Calculated properties

1. PdCuAl2 [Fm-3m]: DFT (PBEsol) formation energy -0.56 eV per atom
2. Nb4VMn5 [P4/mmm]: AM05 (remark: doubtful: it includes the strain energy of another functional's geometry) formation energy -0.15 eV per atom
3. MnGe2 [I4/mcm]: optB86b-vdW (remark: doubtful: it includes the strain energy of another functional's geometry) formation energy -0.09 eV per atom
4. Al3Fe5 [Cmmm]: DFT (PBEsol) formation energy -0.28 eV per atom
5. Y3Rh2Ag [P4/mmm]: DFT (PBEsol) formation energy -0.66 eV per atom
6. Mo2V3W3 [Immm]: r2SCAN+rVV10+SOC formation energy -0.09 eV per atom
7. CuMgRhSn [F-43m]: DFT (LDA) (remark: doubtful: it includes the strain energy of another functional's geometry) formation energy -0.33 eV per atom
8. Cu8Ni4Sr [I4/mmm]: r2SCAN+rVV10 formation energy 0.02 eV per atom
9. N5Nb2Zr3 [C2/m]: BEEF-vdW (remark: doubtful: it includes the strain energy of another functional's geometry) formation energy -1.39 eV per atom
10. GePb5Se6 [P-62m]: optPBE-vdW (remark: doubtful: it includes the strain energy of another functional's geometry) formation energy -0.43 eV per atom
11. CaNiSrZn [R3m]: DFT (r2SCAN) formation energy -0.16 eV per atom
12. FeGaNbNi [I-4m2]: hybrid DFT (HSE06) (remark: doubtful: it includes the strain energy of another functional's geometry) formation energy 0.00 eV per atom
13. Br6Cu2Mo [R-3], 2D form, 1 layer thick: r2SCAN+D3(BJ) formation energy -0.63 eV per atom
14. Mo2O8W [P-3m1]: DFT (LDA) formation energy -2.23 eV per atom
15. U3O8 [P-62m]: DFT (r2SCAN) (remark: doubtful: it includes the strain energy of another functional's geometry) formation energy -3.53 eV per atom; vs experiment: U3O8 (Amm2): formation enthalpy = -854.4 kcal/mol (298 K, combustion calorimetry)
16. AuMg3Pd [Cmcm]: DFT (PBEsol) formation energy -0.55 eV per atom
17. Co2MoSi3 [R3m]: DFT (r2SCAN) (remark: doubtful: it includes the strain energy of another functional's geometry) formation energy -0.35 eV per atom
18. Ag2Au2Ti7Zr [I4mm]: DFT (PBEsol) formation energy -0.22 eV per atom
19. SrCa3Mg4 [P4/mmm]: DFT (PBEsol) formation energy -0.08 eV per atom
20. Hf2Mo3Ge4 [P21/c]: DFT (r2SCAN) formation energy -0.41 eV per atom
21. Co7Rh4Ru3 [P3m1]: GAM (remark: doubtful: it includes the strain energy of another functional's geometry) formation energy 0.11 eV per atom
22. BiAs3Se6 [P21/m]: DFT (r2SCAN) (remark: doubtful: it includes the strain energy of another functional's geometry) formation energy -0.16 eV per atom
23. AuCuIr4Zn6 [C2/m]: DFT (LDA) (remark: doubtful: it includes the strain energy of another functional's geometry) formation energy -0.17 eV per atom
24. Ba3SrPo4 [Pm-3m]: PBEsol+D3 formation energy -1.61 eV per atom